First-principles data

At the GGA-PBEsol level, Ru2CuNi (space group P3m1) (on the lattice of Ru2IrNi) shows a N(E) within ~0.2 eV of E_F of 1.122 states/eV per atom, a mean Fermi velocity ⟨v_F⟩ of 3.058 10⁵ m/s, a Drude plasma energy ħω_p averaged over directions of 5.323 eV, an intraband plasma frequency ω_p (E ∥ ab) of 5.650 eV, a Drude plasma energy ħω_p along the c axis of 4.598 eV and a direction-averaged ρλ of 7.340 10⁻¹⁶ Ω m².